PBE+D3(BJ) run on CuAlI4 in C2/m, #12, isolated sheet, 1L finished: cleavage energy = 0.26 J/m^2